Calculated properties

1. Cl substituting for Ir at the Σ5 (310)[001] symmetric tilt grain boundary in IrAl with the CsCl structure, segregation site: most open Ir, boundary area per solute atom = 0.85 nm²: r2SCAN (remark: not checked against measurements; the solute relaxes over 1 Å off that site) segregation energy relative to a substitutional site in bulk IrAl (negative = favorable segregation) -1.72 eV